Task: estimate the DD-PBE0 on HSE06 geometries result for an interstitial Fe atom (Fe_i) in α-alumina (charge +3, spin 1/2, about Ci symmetry, nucleus: Al with 6 O at 1.80 to 2.10 Å, 2.85 Å from the atom with the most spin, mean of 2 alike, the higher in isotropic coupling's size of 2 such) (remark: the isotropic part lacks core polarization).
Answer: isotropic ²⁷Al HFCC 6.34 MHz and ²⁷Al anisotropic hyperfine constant b (A∥ = a + 2b) 1.19 MHz

Task: estimate the HSE06 result for a Cl substitutional on N (Cl_N) in wurtzite aluminum nitride (P63mc) (charge -1, spin 1/2, about Cs symmetry, nucleus: Al with 4 N at 1.92 to 2.03 Å, 2.69 Å from the atom with the most spin) (remark: the isotropic part lacks core polarization).
Answer: isotropic ²⁷Al HFCC -27.7 MHz and ²⁷Al anisotropic hyperfine constant b (A∥ = a + 2b) -2.45 MHz

Q: What does HSE06 give for the vacancy-Al pair (V_C–Al_Si) in 4H-silicon carbide (P63mc) (4H polytype, charge 0, spin 1/2, on the hexagonal site of C and the quasi-cubic site of Si, about Cs symmetry, nucleus: Al with 3 C at 1.96 to 1.97 Å, part of the defect, 3.11 Å from the atom with the most spin) (remark: the isotropic part lacks core polarization)?
A: The isotropic ²⁷Al HFCC is -14.7 MHz and the ²⁷Al anisotropic hyperfine constant b (A∥ = a + 2b) is -1.26 MHz.

Q: What does r²SCAN on HSE06 geometries give for Al on C's site in C (Fd-3m) (charge +1, spin 1, about C3v symmetry, nucleus: Al with 4 C at 1.76 to 1.81 Å, part of the defect, 1.81 Å from the atom with the most spin) (remark: probably depends on the cell's size; the isotropic part lacks core polarization)?
A: The isotropic ²⁷Al HFCC is -17.5 MHz and the ²⁷Al anisotropic hyperfine constant b (A∥ = a + 2b) is -8.43 MHz.